Computed values

- diamond cubic silicon, S at a substitutional site paired with a C interstitial defect (S(Si)–C(i)), charge +1, spin 1/2, about Cs symmetry, nucleus: Si with 4 Si at 2.35 to 2.36 Å, 3.37 Å from the atom with the most spin, mean of 2 alike: DD-PBE0 on HSE06 geometries integrated spin magnetization in the atom's Voronoi volume 0.030 electrons